TaFe4Au (F-43m) was studied in DFT (PBEsol), where its density of states within about 0.2 eV of the Fermi level equals 0.567 states/eV per atom, its spin polarisation near the Fermi level equals -4.26 %, its shear modulus (Hill average) equals 119.5 GPa, its Young's modulus (Hill average) equals 307.9 GPa, its elastic constant C11 equals 387.4 GPa and its elastic constant C12 equals 170.3 GPa.
MnFePd2 (I4/mmm) was studied in PBEsol+SOC (remark: not the ground state), where its density of states within about 0.2 eV of the Fermi level equals 1.093 states/eV per atom, its largest spin moment on one atom equals 3.793 μB and its largest orbital moment on one atom, in size equals 0.084 μB.
Within DFT (PBEsol), Bi2RuFeO6 (C2/m) is found to have a density of states within about 0.2 eV of the Fermi level of 0.625 states/eV per atom, a spin polarisation near the Fermi level of -32.80 % and a largest spin moment on one atom of 3.049 μB.
Within DFT (LDA), KRhF6 (R-3) is found to have a density of states within about 0.2 eV of the Fermi level of 0.800 states/eV per atom, a spin polarisation near the Fermi level of -99.64 % and a largest spin moment on one atom of 1.161 μB.
Within DFT (PBEsol), TiPtGe2 (Pmc2_1) (under uniaxial strain of +3% in the [010] direction) is found to have a density of states within about 0.2 eV of the Fermi level of 0.660 states/eV per atom, an energy relative to the unstrained cell of 4.845 meV/atom and a uniaxial stress, positive in tension of 2.185 GPa.
Ni2AgPt4 (Imm2) was studied in DFT (r2SCAN), where its density of states within about 0.2 eV of the Fermi level equals 0.819 states/eV per atom, its spin polarisation near the Fermi level equals -49.32 % and its largest spin moment on one atom equals 0.987 μB.
IrCo2Ni (I4/mmm) was studied in vdW-DF-C09, where its density of states within about 0.2 eV of the Fermi level equals 1.457 states/eV per atom and its mean Fermi velocity equals 2.765 10⁵ m/s.
Within DFT (r2SCAN), niobium monoselenide (P6_3/mmc) (fixed NbS cell) is found to have a density of states within about 0.2 eV of the Fermi level of 0.598 states/eV per atom, a mean Fermi velocity of 5.609 10⁵ m/s, a shear modulus (Hill average) of 118.1 GPa, a Young's modulus (Hill average) of 310.0 GPa, an elastic constant C11 of 333.7 GPa and an elastic constant C12 of 209.8 GPa.
Within DFT (PBEsol), Sn3Sb (I-42d) is found to have a density of states within about 0.2 eV of the Fermi level of 0.485 states/eV per atom.
Fe5Pb (Cmmm) was studied in DFT (LDA), where its density of states within about 0.2 eV of the Fermi level equals 0.919 states/eV per atom, its spin polarisation near the Fermi level equals -48.89 % and its largest spin moment on one atom equals 2.601 μB.
ScHf5 (Cm) (external pressure of 1 GPa) was studied in DFT (LDA), where its density of states within about 0.2 eV of the Fermi level equals 0.663 states/eV per atom.
As measured, CoFe (Pm-3m) has an ordered moment of 3 μB (CuZn type, for Fe, ordered state). B2 CoFe (Pm-3m) was studied in mTASK, where its density of states within about 0.2 eV of the Fermi level equals 0.196 states/eV per atom, its mean Fermi velocity equals 9.883 10⁵ m/s, its spin polarisation near the Fermi level equals 13.76 % and its largest spin moment on one atom equals 3.029 μB.
Within DFT (r2SCAN), V8Al (Immm) is found to have a density of states within about 0.2 eV of the Fermi level of 1.272 states/eV per atom.
Within HISS, Cu3Se2 (R32) is found to have a density of states within about 0.2 eV of the Fermi level of 0.483 states/eV per atom.
Ta3Os (Pm-3n) (under uniaxial strain of +0.75% in the [110] direction) was studied in mBEEF, where its density of states within about 0.2 eV of the Fermi level equals 0.563 states/eV per atom, its energy relative to the unstrained cell equals 0.721 meV/atom and its uniaxial stress, positive in tension equals 1.943 GPa.
Mo2CuCo5 (Amm2) was studied in DFT (PBEsol), where its density of states within about 0.2 eV of the Fermi level equals 0.800 states/eV per atom.